Simulation summary

* Co2Ni (space group Pnma): DFT (r2SCAN) largest atomic moment 1.96 μB, magnetisation 1.60 T, size of the spin polarisation at Fermi level 60 %, lead of parallel spins over the best other order 141 meV per magnetic atom
* SrMn2Ge (space group P4/nmm): DFT (r2SCAN) largest atomic moment 4.03 μB, magnetisation 0.24 T, size of the spin polarisation at Fermi level 41 %, lead of parallel spins over the best other order -215 meV per magnetic atom
* Cu9Co8Se16 (space group I-42m): DFT (PBEsol) density 6.24 g/cm³, energy above competing phases 153 meV/atom, states at Fermi level 0.72 per eV per atom
* BaLaFe4As4 (space group P4/mmm): DFT (r2SCAN) shear modulus 37 GPa, Young's modulus 95 GPa
* TlFeO3 (space group P63/mmc): r²SCAN+rVV10 density 8.26 g/cm³, energy above competing phases 29 meV/atom, cohesive energy 4.43 eV/atom
* rhombohedral BiGeTe3 (space group R3m): r²SCAN+rVV10 volume 30.8 Å³ per atom
* orthorhombic SrAl2SiO3N2 (space group P212121): the RPA on formation and cohesion (on r²SCAN's orbitals) cohesive energy by the RPA 5.82 eV per atom, formation energy by the RPA -2.56 eV per atom
* hexagonal AlSn3Sb3 (space group P63/mmc): r²SCAN+rVV10 formation energy 0.20 eV per atom
* trigonal VZnC (space group P3m1): DFT (r2SCAN) density 6.30 g/cm³, energy above competing phases 325 meV/atom, cohesive energy 4.67 eV/atom, states at Fermi level 0.27 per eV per atom
* orthorhombic nickel tellurite (space group Pnma): DFT (r2SCAN) bulk modulus 118 GPa
* orthorhombic LaCoGeO5 (space group P212121), no spin: r²SCAN+U+rVV10 volume 11.1 Å³ per atom
* orthorhombic Mg2Fe2Se5 (space group Pca21): r²SCAN+rVV10 net magnetic moment 0.00 μB per atom
* Ti3MoN5 (space group Cmc21): DFT (r2SCAN) volume 10.2 Å³ per atom
* hexagonal Mo5S12 (space group P622): rev-vdW-DF2 formation energy -0.36 eV per atom
* monoclinic LiLuScTaO6 (space group Pc): DFT (r2SCAN) bulk modulus 150 GPa
* BeSn2N2 (space group P63/mmc): r²SCAN+rVV10 net magnetic moment 0.00 μB per atom
* triclinic Mg3Pd5Ti3O19 (space group P-1): r²SCAN+U density 5.60 g/cm³, energy above competing phases 102 meV/atom
* Z-phase CrTaN (001) (space group P4/nmm), no spin: DFT (PBEsol) surface energy 1.20 J/m²
* triclinic SrScRhS4 (space group P-1): DFT (r2SCAN) formation energy -1.70 eV per atom
* (ClO2F)2·HF (space group P1): r²SCAN+rVV10 shear modulus 5 GPa, Young's modulus 12 GPa
* orthorhombic GaHfF7 (space group Fddd): r²SCAN+rVV10 computed least direct gap 7.23 eV
* La2PdSiO6 (space group P21/c): DFT (r2SCAN) density 5.91 g/cm³, energy above competing phases 70 meV/atom, cohesive energy 6.30 eV/atom
* monoclinic Tl2Sn2TaO5 (space group P21/c): DFT (r2SCAN) formation energy -1.75 eV per atom
* orthorhombic Ba2HfOS3 (space group Pnnm): DFT (r2SCAN) net magnetic moment 0.00 μB per atom